Computed values

Task: estimate the one-shot HSE06 on r2SCAN+rVV10 orbitals and geometries result for a freestanding (010)-oriented brookite (Pbca) TiO2 film 6 cation layers thick (indexed on a 9.2 × 5.4 × 5.1 Å cell, bare) (remark: not checked against measurements; the k-mesh can miss a band edge).
Answer: ionisation energy (mean of both faces) 8.27 eV

Q: What does HSE06 (partly with r2SCAN force constants) + T-matrix and Boltzmann transport give for W on Al's site in wurtzite AlN [P63mc] (charge +3, no free-carrier scattering, 1e20 defects/cm³, averaged over directions) (remark: the same calculation in r2SCAN missed its lab check on dopants that give free carriers)?
A: The lattice thermal conductivity at 300 K (with only the defect's mass change) is 121 W/(m K).

Task: estimate the transition-state theory on HSE06-D3(BJ)//r2SCAN+rVV10 with a CCSD(T) cluster correction result for the reaction Si-H* + SiH4 → Si-SiH3* + H2 (ligand exchange on a hydrogen-ended surface) on H:Si(100)-2×1 with both atoms of every dimer singly terminated (1.18 nm² cell) (remark: not checked against measurements).
Answer: log10 of the rate constant of crossing the barrier in s⁻¹ (from the adsorbed state, 300 °C) -13.3 and log10 of the rate constant of crossing the barrier in s⁻¹ (from the adsorbed state, 400 °C) -9.6

Q: What does HSE06 + Boltzmann transport with a constant relaxation time give for NiAs-type LaI (r2SCAN structure) (remark: the same calculation in r2SCAN missed its lab check on Hall coefficients for a constant mean free path; the structure isn't fully relaxed; without dispersion, so weakly bound layers or chains may lie too far apart; so anisotropic that a polycrystal's value can lie far from the mean)?
A: The ordinary weak-field Hall coefficient at 295 K (negative if electron-like) (field along a) is -22.5 ×10⁻¹⁰ m³/C, the ordinary weak-field Hall coefficient at 295 K (negative if electron-like) (field along c) is -26.4 ×10⁻¹⁰ m³/C and the ordinary weak-field Hall coefficient at 295 K (negative if electron-like) (averaged over directions) is -23.8 ×10⁻¹⁰ m³/C.

Task: estimate the r2SCAN result for Si-doped GaN (P63mc, 6.25% of N sites substituted, 2.7×10²¹ cm⁻³) (periodic array of neutral dopants, at the undoped r2SCAN lattice, no spin-orbit coupling) (remark: not checked against measurements; the valence band edge is ill-defined).
Answer: calculated mean energy of the third-lowest minority-spin impurity band in the gap (above the valence band edge) 1.51 eV, calculated bottom of the third-lowest minority-spin impurity band in the gap (above the valence band edge) 0.77 eV, calculated top of the third-lowest minority-spin impurity band in the gap (above the valence band edge) 2.09 eV, filling of the third-lowest minority-spin impurity band in the gap 39 %, share on Si of the third-lowest minority-spin impurity band in the gap 25 % and share on Si's neighbors of the third-lowest minority-spin impurity band in the gap 34 %

Q: What does r2SCAN+rVV10 give for an O atom (in C4H15HfN2O3Si; bonded to H and Hf; one of 2 alike) of the adsorbed product of the step Hf-O-H* + SiH(NMe2)3 → Hf-O-SiH(NMe2)2* + HNMe2 (earlier: HfCl4 binds at O-H and loses Cl as HCl, then H2O replaces the grafted group's Cl with OH, releasing HCl (three times)) on α-cristobalite SiO2(101) surface with 4.9 single silanol groups per nm² (coverage 0.61 per nm²) (remark: the product may have lower forms)?
A: The bond length O-H is 0.96 Å, the bond length O-Hf is 1.93 Å and the height above the adsorbate-free surface's top heavy atom is 2.6 Å.

Task: estimate the transition-state theory on optB88-vdW//r2SCAN+rVV10 (no better than guessing on published processes) result for the initial uptake of tricarbonyl(trimethylenemethane)ruthenium after the inhibitor butanethiol (100 Pa; a full layer wherever it stays) on (100)-oriented Cu2O carrying 5.6 OH/nm² in bridge sites (simulating copper's native oxide) relative to an amorphous SiO2 substrate carrying 4.1 OH/nm² (precursor at 10 Pa) (remark: r2SCAN+rVV10 missed its lab check on sticking probabilities; first steps on ideal surfaces, not a film's selectivity; one patch of a glass that a learned potential made; the limits are for a further step that takes 1 s or no time; the reference surface relaxed to a lower form; the slab has a lower form; this approach missed its lab check on selectivity; uptake on oxidised Cu may be too low).
Answer: lower limit of log10 of the uptake rate on oxidised Cu over that on SiO2 (250 °C) -58.5, lower limit of log10 of the uptake rate on oxidised Cu over that on SiO2 (350 °C) -49.0, upper limit of log10 of the uptake rate on oxidised Cu over that on SiO2 (250 °C) -56.3 and upper limit of log10 of the uptake rate on oxidised Cu over that on SiO2 (350 °C) -45.1

Task: estimate the PBEsol on r2SCAN geometries result for Pt migration by the interstitial mechanism in Ti2N [P42/mnm] (remark: not checked against measurements).
Answer: migration barrier (along [001]) 0.58 eV, migration barrier (in all three dimensions) 2.23 eV and solution energy at the highest saddle (against bulk Pt) 4.29 eV

Q: What does r2SCAN give for interstitial hydrogen in bromellite (BeO) (in the lowest form on its migration path) (remark: not checked against measurements)?
A: The relaxation volume (charge -1, Fermi level at the valence band top) is 6.6 Å³ and the relaxation volume (charge -1, Fermi level at the conduction band bottom) is -1.3 Å³.

Task: estimate the PBE0-D3(BJ)/SMD//B3LYP-D4 result for the wet-etch step in which aqueous F⁻ breaks the Si-Ge bond of the SiGe cluster model SiH(OH)2-GeH3 (3 further explicit waters, etchant at 1 mol/L, associative path) (remark: this method missed its lab check).
Answer: Gibbs energy of the reactant complex relative to the separated reactants (25 °C) 8.3 kJ/mol, Gibbs energy of the first transition state relative to the separated reactants (Si-F forms, 25 °C) 45.7 kJ/mol, Gibbs energy of the first intermediate relative to the separated reactants (adduct, 25 °C) 32.8 kJ/mol, Gibbs energy of the second intermediate relative to the separated reactants (with the bond broken and a new group on the center, 25 °C) 3.5 kJ/mol, Gibbs energy of the third transition state relative to the separated reactants (H transfer, 25 °C) 11.0 kJ/mol and Gibbs energy of the product complex relative to the separated reactants (25 °C) -58.1 kJ/mol

Q: What does RPBE//r2SCAN+rVV10 give for TiI4 adsorbed on clean (0001) facet of Ru (1.01 nm² cell) (remark: not checked against measurements)?
A: The molecular adsorption energy (negative if bound) is -2.68 eV.

Task: estimate the r2SCAN result for Ru-terminated RuAl(100) surface, CsCl structure type, atomically flat and clean (primitive surface cell).
Answer: relaxation of the top interlayer spacing (negative if it contracts) -5.6 %

Task: estimate the RPBE//rev-vdW-DF2 result for the reaction Ir(hfac)(CO)2* + O* → Ir(hfac)(CO)* + CO2* on Ir(111) (hfac: hexafluoroacetylacetonate).
Answer: activation barrier from the separately adsorbed reactants 1.55 eV

Task: estimate the r2SCAN + T-matrix and Boltzmann transport result for F on N's site in wurtzite GaN [P63mc] (neutral, F relaxed off the site, like an interstitial beside a vacancy, 1e20 defects/cm³) (remark: this method missed its lab check; rough, as an atom is too loosely held to be harmonic).
Answer: mean phonon-defect scattering rate from the mass change alone (1 THz) 0.00022 ns⁻¹, mean phonon-defect scattering rate from the mass change alone (1.5 THz) 0.0011 ns⁻¹, mean phonon-defect scattering rate from the mass change alone (2 THz) 0.0035 ns⁻¹, mean phonon-defect scattering rate from the mass change alone (3 THz) 0.018 ns⁻¹, mean phonon-defect scattering rate from the mass change alone (4 THz) 0.072 ns⁻¹ and mean phonon-defect scattering rate from the mass change alone (6 THz) 0.11 ns⁻¹

Task: estimate the HSE06 on r2SCAN geometries result for an O atom (bonded to 2 In and 1 Ga; 2.76 Å from the defect) at an O vacancy holding one H (charge -1; as H on metal; the missing O was bonded to 1 In, 1 Ga and 1 Zn; nearest metals In at 2.0 Å, Zn at 2.0 Å, Ga at 2.0 Å, Ga at 3.0 Å and Zn at 3.7 Å) in low-density a-InGaZnO4 model with ρ = 4.75 g·cm⁻³ (remark: such values missed their lab check; a learned potential made the glass; it may ionize in a larger cell; metals trap two of the electrons, and in HSE06 such forms are almost never as stable as charge +1).
Answer: quadrupole coupling C_Q of ¹⁷O 4.88 MHz

Q: What does r2SCAN give for the F dopant at the O site of amorphous In-Ga-O with cation ratio In:Ga = 2:1 (charge +1, as a fluoride ion, with F bonded to Ga at 1.97 Å, In at 2.20 Å, In at 2.29 Å) (remark: a learned potential made the glass)?
A: The highest harmonic wavenumber of the defect's atoms, with the host held is 399 cm-1 and the Bader charge of that F is -0.79 e.